compound & space group & system & functional & remark & result \\
\hline
zincblende aluminum arsenide & No. 216 & N$_\text{As}$, charge state 0, defect concentration 1×10²⁰ cm⁻³, T = 300 K, within the RTA & PBEsol (partly with r2SCAN force constants) + T-matrix and Boltzmann transport & the same calculation in r2SCAN missed its lab check & phonon frequency (below which 50% of the heat is carried) 1.5 THz; phonon mean free path (below which 50% of the heat is carried) 470 nm \\
reduced-density amorphous InGaZnO$_4$ (ρ = 5.53 g cm⁻³) & - & Ga atom (bonded to 4 O at 1.82 to 1.85 Å), defect-free, melt-quenched sample 7 & r²SCAN & such values missed their lab check; a learned potential made the glass & quadrupole coupling C_Q of ⁷¹Ga -7.1 MHz; field-gradient asymmetry η 0.23 \\
a free-standing (101) film of 8 cation layers cut from polar orthorhombic (Pca21) ZrO2 & - & polar axis c, with 1 H2O taken up on each face per 37 Å² cell & r2SCAN+rVV10 & this method missed its lab check; includes the effect of the field from its faces' net charge; it may have no barrier to the lower form; only metastable & energy change from the bare film (per H2O taken up, negative if favorable) -2.012 eV \\
Ag & Fm-3m & Se on Ag's site at the coherent twin boundary on (111) & r2SCAN (VASP) & - & Bader charge of Se (on the site nearest the fault plane) -0.5 e; shortest Se-Ag distance (on the site nearest the fault plane) 2.945 Å; displacement of Se off its site (on the site nearest the fault plane) 0.00 Å; Bader charge of Se (far from the fault) -0.5 e; shortest Se-Ag distance (far from the fault) 2.942 Å; displacement of Se off its site (far from the fault) 0.00 Å \\
(111) surface of diamond covered with hydrogen except at the reaction site & - & reaction H(g) + CH3* → CH2* + H2(g) (abstraction by a radical) at a surface C atom, H* on an C next to the site, 0.88 nm² cell & transition-state theory on HSE06-D3(BJ)//r2SCAN+rVV10 with a CCSD(T) cluster correction & r2SCAN+rVV10 missed its lab check on barriers & log10 of the rate of crossing the barrier in s⁻¹ (from the gas at 1 Torr, per free site, 700 °C) 2.7; log10 of the rate of crossing the barrier in s⁻¹ (from the gas at 1 Torr, per free site, 900 °C) 3.1; log10 of the rate of crossing the barrier in s⁻¹ (from the gas at 1 Torr, per free site, 1100 °C) 3.4 \\
near-interface Sn_In after H addition in a stack of amorphous Al$_2$O$_3$ on (001)-oriented bixbyite In$_2$O$_3$ & - & 0.9 Å inside the bixbyite In$_2$O$_3$ layer, measured from interface 1 & r²SCAN & one site in one model; not checked against measurements & binding energy (positive if bound) relative to a free H atom (Fermi level at the VBM of bixbyite In2O3) 4.35 eV; binding energy (positive if bound) relative to a free H atom (Fermi level at mid-gap of bixbyite In2O3) 3.51 eV; binding energy (positive if bound) relative to a free H atom (Fermi level at the CBM of bixbyite In2O3) 2.68 eV \\
amorphous oxide with a metal composition of In:Ga:Zn = 5:1:6 & - & Zn atom (bonded to 4 O; 2.48 Å from the defect) at interstitial H (charge +1; as a hydroxyl; nearest metals Zn at 2.4 Å, Zn at 2.5 Å, In at 2.5 Å, Zn at 2.5 Å and Ga at 2.6 Å) & r²SCAN & not checked against measurements; a learned potential made the glass; without the cell's charged background, about 0.2 eV higher per unit of positive charge; with the core hole its sign may differ & initial-state Zn 1s binding-energy shift (relative to its element's mean in the defect-free film) 0.13 eV; initial-state Zn 1s binding-energy shift (relative to the same atom without the defect) 0.36 eV \\
cassiterite (tin dioxide) & - & As$_\text{Sn}$, charge state +1, free-carrier scattering neglected, defect concentration 1 × 10²⁰ cm⁻³ & r2SCAN + T-matrix and Boltzmann transport & this method missed its lab check on dopants that give free carriers & mean phonon-defect scattering rate from the mass change alone (1.5 THz) 0.11 ns⁻¹; mean phonon-defect scattering rate from the mass change alone (2 THz) 0.38 ns⁻¹; mean phonon-defect scattering rate from the mass change alone (3 THz) 2.7 ns⁻¹; mean phonon-defect scattering rate from the mass change alone (4 THz) 15 ns⁻¹; mean phonon-defect scattering rate from the mass change alone (6 THz) 26 ns⁻¹; mean phonon-defect scattering rate from the mass change alone (8 THz) 19 ns⁻¹ \\